{"formula": "bare CoSi2(111), ending in a Si-Co-Si trilayer", "case": "surface Co atom (bonded to 7 Si, and to Si of the adsorbate; 0.5 Å below the adsorbate-free surface's top heavy atom) beside reacted SiH2I2 (split into SiH2 (on Co and Si) and 2 × I (on Co and Si)), coverage 0.91 per nm²", "xc": "r²SCAN on r²SCAN+rVV10 geometries", "remark": "other products may be lower", "net Bader charge of the cobalt atom in the ground state [e]": -1.15, "Bader charge on core-ionised Co, counting the hole's positive charge [e]": -0.82}